Calculated properties

With DD-r2SCANH with spin-orbit coupling, we obtain for Mg2 N3 Ta1 (C2/c) a bandgap difference (lowest direct − fundamental, DD-r2SCANH) of 0.56 eV.
With DD-r2SCANH with spin-orbit coupling, we obtain for B3 Ga2 O9 Tl1 (C2/c) a bandgap difference (lowest direct − fundamental, DD-r2SCANH) of 0.15 eV.
Calculations on delafossite SmCuO$_2$ with DD-r2SCANH (remark: 4f levels left out) yield a bandgap difference (lowest direct − fundamental, DD-r2SCANH) of 0.09 eV.
Calculations on Na2W2O7 (Cmc21) with DD-r2SCANH with spin-orbit coupling yield a bandgap difference (lowest direct − fundamental, DD-r2SCANH) of 0.27 eV.
With DD-r2SCANH with spin-orbit coupling, we obtain for Li2 O6 Sn1 Te1 (Pnn2) a bandgap difference (lowest direct − fundamental, DD-r2SCANH) of 0.00 eV.
Calculations on Ba3(BO3)P (P63/mmc) with DD-r2SCANH with spin-orbit coupling yield a bandgap difference (lowest direct − fundamental, DD-r2SCANH) of 0.19 eV.
With DD-r2SCANH with spin-orbit coupling, we obtain for Br4 Li2 Mg1 (Fmmm) a bandgap difference (lowest direct − fundamental, DD-r2SCANH) of 0.04 eV.
Calculations on Pr2Ge2O7 (Fd-3m) with DD-r2SCANH (remark: 4f levels left out) yield a bandgap difference (lowest direct − fundamental, DD-r2SCANH) of 0.22 eV.
Calculations on niobium oxide phosphate (NbO(PO$_4$)) (P4/n) with DD-r2SCANH with spin-orbit coupling yield a bandgap difference (lowest direct − fundamental, DD-r2SCANH) of 0.24 eV.
With DD-r2SCANH with spin-orbit coupling, we obtain for antiferrodistortive strontium titanium oxide a bandgap difference (lowest direct − fundamental, DD-r2SCANH) of 0.00 eV.
Calculations on ZnAl2O4 spinel (Fd-3m) with DD-r2SCANH with spin-orbit coupling yield a bandgap difference (lowest direct − fundamental, DD-r2SCANH) of 0.00 eV.
Calculations on ordered BeTe$_{0.25}$Se$_{0.75}$ (Pmn2$_1$) with DD-r2SCANH with spin-orbit coupling yield a bandgap difference (lowest direct − fundamental, DD-r2SCANH) of 0.03 eV.